CaRhO6Br (P312), lattice parameters set to SrRhO6Br values | EV93 | mean electron mass: 2.03 electron masses
Al3B4N7 (R3m), +0.5% uniaxial strain along [11-20] | DFT (PBEsol) (remark: doubtful) | mean electron mass: 0.42 electron masses
C2H12Ga2N2 (P21/c) | vdW-DF-C09 | mean electron mass: 1.02 electron masses
YGaN2 (C2/m) | DFT (PBEsol) | mean electron mass: 0.42 electron masses
LuInCl6 (C2/c) | r²SCAN+D3(BJ) | mean electron mass: 0.98 electron masses
Pb4SnSe3Te2 (R-3m) | DFT (PBEsol) (remark: doubtful: the gap is so narrow that the bands may be inverted) | mean electron mass: 0.11 electron masses
TiAs2O6F2 (P-3m1), lattice parameters set to TiP2O6F2 values | r²SCAN+D3(BJ) (remark: doubtful) | mean electron mass: 0.96 electron masses
BaBi2HfO6 (R3) | HSE06 hybrid DFT | mean electron mass: 0.97 electron masses
Se (P21) | rev-vdW-DF2 (remark: doubtful) | mean electron mass: 0.83 electron masses
C5H5NO (P41212), P = 2 GPa | MS1 (remark: doubtful) | mean electron mass: 3.11 electron masses
PbSrAsSbO6 (F-43m) | r2SCAN meta-GGA | mean electron mass: 0.25 electron masses
LiCaLuF6 (P3), uniaxial [1-100] strain of -0.8% | r2SCAN meta-GGA (remark: doubtful: the differences between the cells may be largely numerical noise or rounding) | mean electron mass: 0.58 electron masses
YS2 (C2/m) | r2SCAN meta-GGA | mean electron mass: 0.44 electron masses
ordered SiS0.5Se1.5 (C2/m), C2/m ordering, 50% unlike pairs | r²SCAN+D3(BJ) | mean electron mass: 0.78 electron masses
Sr4Ca2SnGeSe8 (C2/m), +1.2% shear strain between [001] and [010] | DFT (PBEsol) (remark: doubtful) | mean electron mass: 0.28 electron masses
MgSnPSb (I212121), lattice parameters set to MgSnPAs values | r2SCAN meta-GGA | mean electron mass: 0.22 electron masses
HfTiPtS6 (Cm) | r2SCAN meta-GGA (remark: doubtful) | mean electron mass: 0.78 electron masses
LiCa2AgCl6 (R3) | optPBE-vdW | mean electron mass: 0.55 electron masses
3R-InAgO2, under +2.25% shear between [1-100] and [11-20] | SCAN | mean electron mass: 0.31 electron masses
NaIn3As2Se2 (P-4m2), lattice parameters set to CuIn3As2Se2 values | r2SCAN meta-GGA | mean electron mass: 0.10 electron masses
BeCd5Te6 (P3m1), +2.4% equibiaxial strain in (11-20) | DFT-LDA | mean electron mass: 0.06 electron masses
BeZn2Se2Te (P3m1) | DFT-LDA | mean electron mass: 0.12 electron masses
InGa6N7 (R3m), uniaxial [1-100] strain of -1% | r2SCAN meta-GGA | mean electron mass: 0.15 electron masses
KBiHfTiO6 (F-43m) | DFT-LDA | mean electron mass: 0.27 electron masses
C10H8N2S (P-1), P = 1.5 GPa | r²SCAN+D3(BJ)-ATM | mean electron mass: 2.40 electron masses
ordered Ge0.5Sn0.25Si0.25O2 (Pmmm), uniaxial [001] strain of -2% | DFT (PBEsol) | mean electron mass: 0.25 electron masses
ordered TlBr0.8I0.2 (C2/m) | OFR2 (remark: doubtful) | mean electron mass: 0.33 electron masses
C6H6Se4 (P21), P = 0.5 GPa | r²SCAN+D3(BJ) | mean electron mass: 2.17 electron masses
AgC6F5 (Cmcm), under +1.12% shear between [001] and [100] | rev-vdW-DF2 | mean electron mass: 1.44 electron masses
P8Se11S (P1) | r²SCAN+D3(BJ) | mean electron mass: 0.98 electron masses
ordered Mg0.5Zn0.5O (I-42d) | LAK | mean electron mass: 0.31 electron masses
Ca2NiPtO6 (P-3m1) | r2SCAN meta-GGA | mean electron mass: 1.12 electron masses